DFT results

1. CaSnSe2 in P4/mmm: DFT (PBEsol) C44 16.18 GPa, Poisson's ratio νH in the Hill approximation 0.271, aggregate compressional wave velocity VP 4.302 km s⁻¹, aggregate shear-wave velocity VS 2.412 km s⁻¹, elastic Debye temperature θD 269.9 K
2. Al₅BiP₃Sb in R3m: SevenNet-0 (machine-learned potential) bulk modulus B0 62 GPa